DFT (r2SCAN) run on triclinic HfNb3PtIn (P1) finished: lowest optical phonon at the zone centre (negative if imaginary) = 59.53 cm⁻¹
EAM (force field) run on W (Pm-3n), +2.4% biaxial strain in the (110) plane finished: lowest optical phonon at the zone centre (negative if imaginary) = 89.52 cm⁻¹
PET-OMat-S (machine-learned potential) run on tetragonal TaNbGe (I4mm) finished: lowest optical phonon at the zone centre (negative if imaginary) = 151.6 cm⁻¹
PET-MAD-S 1.6 (machine-learned potential) run on monoclinic Lu2AlGaN4 (C2/m) finished: lowest optical phonon at the zone centre (negative if imaginary) = 109.9 cm⁻¹
rVV10 run on rhombohedral As2SSe2 (R-3m), +1.5% (0001) biaxial strain finished: lowest optical phonon at the zone centre (negative if imaginary) = -37.57 cm⁻¹
PET-MAD-S 1.6 (machine-learned potential) run on monoclinic La3SbBiAs (C2/c), pressure: 2 GPa finished: lowest optical phonon at the zone centre (negative if imaginary) = 63.46 cm⁻¹
DFT (r2SCAN) run on HgInPSe (R3m) finished: lowest optical phonon at the zone centre (negative if imaginary) = 28.91 cm⁻¹
HSE06+D3(BJ) run on monoclinic TiNbSe4 (P2/m), (001) biaxial strain, ε∥ = +2%, ε⊥ = 0 finished: lowest optical phonon at the zone centre (negative if imaginary) = 113.0 cm⁻¹